Computed values

Within HSE06 hybrid DFT, MnRu2Sb (space group Fm-3m) is found to have a cell volume per atom of 14.9 Å³ per atom.
Within DFT (PBEsol), tetragonal MnAg2AuS4 (space group I-42m) (biaxially strained by +0.5% in the (001) plane) (remark: without LO-TO splitting) is found to have an ω_max(Γ) of 400 cm-1.